(110)-oriented MoNi2Al surface [P4/mmm], 3.8 Å film | r2SCAN | mean distance to the nearest neighbour: 2.410 Å | distance between the film's outermost nuclei: 2.448 Å | shortest distance between two atoms: 2.401 Å
AgBiTe2 [R-3m] | MS-PBEl | calculated gap between filled and empty levels: 0.000 eV